{"compound": "monoclinic Cs2S2O3·H2O", "space_group": "C2/m", "method": "r2SCAN+rVV10", "ρ [g/cm3]": 3.72, "formation energy with respect to competing phases [meV atom⁻¹]": 25, "cohesive energy per atom [eV/atom]": 3.92}
{"compound": "tetragonal BaRu2Sb2", "space_group": "I4/mmm", "method": "r2SCAN+rVV10", "ρ [g/cm3]": 8.04, "formation energy with respect to competing phases [meV atom⁻¹]": 58, "cohesive energy per atom [eV/atom]": 4.76, "electronic DOS g(EF) [per eV per atom]": 0.32}
{"compound": "cubic Sc3Ir4In", "space_group": "Im-3m", "method": "r²SCAN", "ρ [g/cm3]": 12.81, "formation energy with respect to competing phases [meV atom⁻¹]": 3, "cohesive energy per atom [eV/atom]": 6.30, "electronic DOS g(EF) [per eV per atom]": 0.11}
{"compound": "monoclinic CaN2", "space_group": "C2/c", "method": "r2SCAN+rVV10", "ρ [g/cm3]": 2.98, "formation energy with respect to competing phases [meV atom⁻¹]": -81, "cohesive energy per atom [eV/atom]": 4.64, "electronic DOS g(EF) [per eV per atom]": 0.42}
{"compound": "orthorhombic TlPd2S3", "space_group": "Pmm2", "method": "r²SCAN", "ρ [g/cm3]": 6.47, "formation energy with respect to competing phases [meV atom⁻¹]": 137, "cohesive energy per atom [eV/atom]": 3.51, "electronic DOS g(EF) [per eV per atom]": 0.46}
{"compound": "Na3PS4", "space_group": "I-43m", "method": "r2SCAN+rVV10", "ρ [g/cm3]": 2.29, "formation energy with respect to competing phases [meV atom⁻¹]": 6, "cohesive energy per atom [eV/atom]": 3.46, "measured": "density 2.2 g/cm³ (cubic, approximate value)"}
{"compound": "tetragonal Hg2GeSe4", "space_group": "I-4", "method": "r2SCAN+rVV10", "ρ [g/cm3]": 7.09, "cohesive energy per atom [eV/atom]": 2.62, "measured": "density 7.223 g/cm³ (low-temperature tetragonal, 298 K, calculated from lattice parameters, X-ray)"}
{"compound": "tetragonal La4GeC4", "space_group": "I-42d", "method": "r²SCAN", "ρ [g/cm3]": 6.16, "formation energy with respect to competing phases [meV atom⁻¹]": 39, "electronic DOS g(EF) [per eV per atom]": 0.68}